Simulation summary

## Si-O bond hydrolysis at Si(OH)2-O in the strained SiO2 ring cluster model Si(OH)2O(SiH2O), aqueous phase, pure water, 3 explicit water molecules added, via the associative pathway
ωB97M-V/SMD//B3LYP-D4 results
remark: this method missed its lab check; no saddle was found, so a constrained structure stands in for it
Gibbs free energy of TS3 (Si-O bond cleavage) relative to the separated reactants at 25 °C: 30.6 kJ mol⁻¹

## Ge-Ge bond scission of the Ge model cluster Ge(OH)3-GeH3 by H3O⁺-mediated acid hydrolysis in water, 3 additional explicit H₂O, etchant at 1 mol L⁻¹, associative reaction path
ωB97M-V/C-PCM//B3LYP-D4 results
remark: this method missed its lab check; in ωB97M-V/SMD it lies below a neighboring minimum, so is no barrier from that side; probably too high, as the hydronium must stay beside the bond
relative free energy of TS3 (2 H transfers, 25 °C, isolated reactants = 0): 202.4 kJ mol⁻¹

## H3PO4-promoted aqueous-phase hydrolysis of the Si-N linkage in the Si(NH2)3-NHSi(CH3)3 cluster representing SiCN, 3 additional explicit H₂O, etchant at 1 mol L⁻¹, associative reaction path
ωB97M-V/SMD//B3LYP-D4 results
remark: this method missed its lab check; no saddle was found, so a constrained structure stands in for it
Gibbs free energy of TS3 (Si-N bond cleavage) relative to the separated reactants at 25 °C: -26.8 kJ mol⁻¹

## scission by HF(aq) with H3PO4(aq) of the Si–N bond in the Si(OH)F2-NHSiH3 cluster model of SiN_x, with 3 extra water molecules treated explicitly, 1 mol L⁻¹ preassembled etchant, via an associative pathway
LC-ωPBE-D3(BJ)/SMD//B3LYP-D4 results
remark: this method missed its lab check; no saddle was found, so a constrained structure stands in for it
Gibbs free energy of TS3 (Si-N bond cleavage) relative to the separated reactants at 25 °C: -0.2 kJ mol⁻¹

## aqueous cleavage of the Si-Sb bond of SiH2(OH)-SbH2 (a cluster model of antimony-doped silicon) by HF2⁻ with NH4⁺, with 3 extra water molecules treated explicitly, 1 mol L⁻¹ preassembled etchant, via an associative pathway
PBE0-D3(BJ)/SMD//B3LYP-D4 results
remark: this method missed its lab check; in ωB97M-V/SMD it lies below a neighboring minimum, so is no barrier from that side
free energy of the third activated complex (H transfer) relative to the sum of the individual reactant free energies at 25 °C: 25.2 kJ mol⁻¹

## Ge–O scission by OH⁻(aq) in the Ge(OH)2F-OSiH3 cluster representing the oxide of SiGe, 3 additional explicit H₂O, etchant at 1 mol L⁻¹, associative reaction path
ωB97M-V/C-PCM//B3LYP-D4 results
remark: this method missed its lab check; in ωB97M-V/SMD it lies below a neighboring minimum, so is no barrier from that side
relative free energy of TS3 (2 H transfers, 25 °C, isolated reactants = 0): -12.4 kJ mol⁻¹

## wet-etch step in which aqueous H2O2 breaks the Hf-O bond of the HfO2 cluster model HfF3-OHf(OH)3 while keeping its own O-O bond, 3 additional explicit waters, etchant concentration 1 mol/L, via initial coordination of the entering group to the metal
ωB97M-V/SMD//B3LYP-D4 results
remark: this method missed its lab check; in ωB97M-V/SMD it lies below a neighboring minimum, so is no barrier from that side; includes the metal's uptake of water; the metal may hold too few waters; forms with a further bridge, which can be much lower, were left out
free energy of the third activated complex (H transfer) relative to the sum of the individual reactant free energies at 25 °C: -138.4 kJ mol⁻¹

## hydrolysis of the Si–O bond in the SiO2 cluster model Si(OSiH3)(OH)2-OSiH3 by H2O in aqueous solution, pure water, 4 explicit water molecules added, via the associative pathway
r2SCAN-D4/SMD//B3LYP-D4 results
remark: this method missed its lab check; in ωB97M-V/SMD it lies below a neighboring minimum, so is no barrier from that side
free energy of the third activated complex (H transfer) relative to the sum of the individual reactant free energies at 25 °C: 62.8 kJ mol⁻¹

## Si-O bond hydrolysis of SiF3-OH with H3PO4 assistance in aqueous medium, 3 additional explicit H₂O, etchant at 1 mol L⁻¹, associative reaction path
ωB97M-V/C-PCM//B3LYP-D4 results
remark: this method missed its lab check; in ωB97M-V/SMD it lies below a neighboring minimum, so is no barrier from that side; a structure keeps a stray imaginary mode
free energy of the third activated complex (H transfer) relative to the sum of the individual reactant free energies at 25 °C: 20.3 kJ mol⁻¹

## the aqueous cleavage of the B-O bond of B(OH)F-OSi(OH)3 (a cluster model of borosilicate glass) by HF with H3PO4, 3 further explicit waters, etchant at 1 mol/L, its parts already together, associative path
r2SCAN-D4/SMD//B3LYP-D4 results
remark: this method missed its lab check; no saddle was found, so a constrained structure stands in for it
TS3 free energy relative to infinitely separated reactants (B–O scission with 2 H transfers, T = 25 °C): 23.0 kJ mol⁻¹

## Si–N bond scission by N(CH3)4⁺/OH⁻ in water for the Si(NHSiH3)2(NH2)-NHSiH3 cluster model of silicon nitride, with 3 extra water molecules treated explicitly, 1 mol L⁻¹ preassembled etchant, via an associative pathway
LC-ωPBE-D3(BJ)/SMD//B3LYP-D4 results
remark: this method missed its lab check; in ωB97M-V/SMD it lies below a neighboring minimum, so is no barrier from that side
Gibbs free energy of TS3 (Si-N bond cleavage) relative to the separated reactants at 25 °C: 42.0 kJ mol⁻¹

## aqueous cleavage of the Si-N bond of Si(SiH3)2(NH2)-NHSiH3 (a cluster model of silicon-rich nitride) by HF with H3O⁺, with 3 extra water molecules treated explicitly, 1 mol L⁻¹ preassembled etchant, via an associative pathway
ωB97M-V/C-PCM//B3LYP-D4 results
remark: this method missed its lab check; no saddle was found, so a constrained structure stands in for it
Gibbs free energy of TS3 (Si-N bond cleavage) relative to the separated reactants at 25 °C: -47.0 kJ mol⁻¹

## aqueous-phase scission of the silicon–germanium bond in SiH2(GeH3)-GeH3 (a molecular model for SiGe) by the F⁻ ion, 2 additional explicit H₂O, etchant at 1 mol L⁻¹, associative reaction path
DLPNO-CCSD(T)/CBS//B3LYP-D4 plus ωB97M-V/SMD solvation results
remark: this method missed its lab check; no saddle was found, so a constrained structure stands in for it; a structure keeps a stray imaginary mode
free energy of the Si–O bond-forming transition state TS3 relative to the isolated reactants at 25 °C: 56.8 kJ mol⁻¹

## acid attack by aqueous H3O⁺ on the silicon nitride model cluster Si(NH2)2(OH)-NHSiH3 with hydrolysis of its Si–N bond, 6 additional explicit H₂O, etchant at 1 mol L⁻¹, associative reaction path
LC-ωPBE-D3(BJ)/SMD//B3LYP-D4 results
remark: this method missed its lab check; in ωB97M-V/SMD it lies below a neighboring minimum, so is no barrier from that side
relative free energy of TS3 (2 H transfers, 25 °C, isolated reactants = 0): -24.1 kJ mol⁻¹
G(TS4) − G(separated reactants) at 25 °C (TS4 involving 2 H transfers): -35.4 kJ mol⁻¹

## the aqueous cleavage of the Si-C bond of SiF3-C≡CH (a cluster model of a low-k film, as made or after a plasma) by OH⁻, 3 further explicit waters, etchant at 1 mol/L, associative path
ωB97M-V/SMD//B3LYP-D4 results
remark: this method missed its lab check; in ωB97M-V/SMD it lies below a neighboring minimum, so is no barrier from that side
relative free energy of TS3 (2 H transfers, 25 °C, isolated reactants = 0): -18.8 kJ mol⁻¹

## GeH2(OH)-GeH3 as a germanium cluster model, Ge-Ge bond oxidized by H2O2(aq) with HCl(aq), 3 additional explicit water molecules, 1 M preassociated etchant, stepwise oxidation
ωB97M-V/C-PCM//B3LYP-D4 results
remark: this method missed its lab check; probably too high, as this functional overestimates saddles with a long O-O bond
Gibbs energy of the third transition state relative to the separated reactants (2 Ge-O bonds form, Ge-Ge breaks and O-O breaks, 25 °C): 104.4 kJ/mol

## splitting of Si(CH3)F2–OSiH3 (a cluster mimicking low-k organosilica) at the Si–O bond by H3PO4 under aqueous conditions, 3 additional explicit H₂O, etchant at 1 mol L⁻¹, associative reaction path
ωB97M-V/C-PCM//B3LYP-D4 results
remark: this method missed its lab check; in ωB97M-V/SMD it lies below a neighboring minimum, so is no barrier from that side
Gibbs free energy of TS3 (Si-O bond cleavage) relative to the separated reactants at 25 °C: 62.9 kJ mol⁻¹

## NH3-promoted aqueous-phase hydrolysis of the Si-N linkage in the Si(CH2SiH3)(OH)2-NHSiH3 cluster representing SiCN, 3 additional explicit H₂O, etchant at 1 mol L⁻¹, associative reaction path
r2SCAN-D4/SMD//B3LYP-D4 results
remark: this method missed its lab check; in ωB97M-V/SMD it lies below a neighboring minimum, so is no barrier from that side
Gibbs free energy of TS3 (Si-N bond cleavage) relative to the separated reactants at 25 °C: 31.0 kJ mol⁻¹

## the aqueous cleavage of the Si-O bond of Si(OH)2F-OSiH3 (a cluster model of SiO2) by H3PO4, 2 further explicit waters, etchant at 1 mol/L, associative path
ωB97M-V/SMD//B3LYP-D4 results
remark: this method missed its lab check; in ωB97M-V/SMD it lies below a neighboring minimum, so is no barrier from that side
Gibbs free energy of TS3 (Si-O bond cleavage) relative to the separated reactants at 25 °C: 51.2 kJ mol⁻¹

## F⁻-induced Si-N bond cleavage of SiF2-NH within the SiF2NH(SiH2NH)3 ring in aqueous solution, modelling silicon nitride, 3 additional explicit H₂O, etchant at 1 mol L⁻¹, associative reaction path
LC-ωPBE-D3(BJ)/SMD//B3LYP-D4 results
remark: this method missed its lab check
free energy of the Si–F bond-forming transition state TS3 relative to the isolated reactants at 25 °C: 57.8 kJ mol⁻¹
ΔG of adduct intermediate IM4 with respect to the separate reactants at 25 °C: 9.0 kJ mol⁻¹
Gibbs free energy of the fourth transition state (Si-N bond cleavage) relative to the separated reactants at 25 °C: 31.5 kJ mol⁻¹
ΔG of the product complex vs. separated reactants (25 °C): -23.3 kJ mol⁻¹

## aqueous Ge(OH)3-OGe(OH)3 + H3PO4 reaction (Ge–O cleavage, GeO2 cluster model), 6 additional explicit H₂O, etchant at 1 mol L⁻¹, associative reaction path
LC-ωPBE-D3(BJ)/SMD//B3LYP-D4 results
remark: this method missed its lab check; no saddle was found, so a constrained structure stands in for it
Gibbs free energy of TS3 (Ge-O bond cleavage) relative to the separated reactants at 25 °C: 33.7 kJ mol⁻¹

## the aqueous cleavage of the Si-N bond of Si(NH2)2(OH)-NHSiH3 (a cluster model of silicon nitride) by F⁻, 1 further explicit water, etchant at 1 mol/L, associative path
DLPNO-CCSD(T)/CBS//B3LYP-D4 plus ωB97M-V/SMD solvation results
remark: this method missed its lab check; in ωB97M-V/SMD it lies below a neighboring minimum, so is no barrier from that side; with so few waters the separated reactants lie too high, so the etchant seems too reactive
Gibbs free energy change from the isolated reactants to the third transition state (coupled Si-N cleavage and H transfer) at 25 °C: 45.2 kJ mol⁻¹

## aqueous Al(OH)2(H2O)-PH2 + HCl reaction (Al–P cleavage, AlP cluster model), with 3 extra waters treated explicitly, 1 mol L⁻¹ preassembled etchant, metal first coordinates the incoming group
LC-ωPBE-D3(BJ)/SMD//B3LYP-D4 results
remark: this method missed its lab check; in ωB97M-V/SMD it lies below a neighboring minimum, so is no barrier from that side; includes the metal's uptake of water; the metal may hold too few waters
Gibbs free energy of TS3 (Al-P bond cleavage) relative to the separated reactants at 25 °C: -75.6 kJ mol⁻¹

## F⁻-assisted Si–O hydrolysis step in the aqueous etching of SiO2 (modeled by the Si(OSiH3)2F-OSiH3 cluster), 3 additional explicit H₂O, etchant at 1 mol L⁻¹, associative reaction path
LC-ωPBE-D3(BJ)/SMD//B3LYP-D4 results
remark: this method missed its lab check; in ωB97M-V/SMD it lies below a neighboring minimum, so is no barrier from that side
relative free energy of TS3 (2 H transfers, 25 °C, isolated reactants = 0): 48.8 kJ mol⁻¹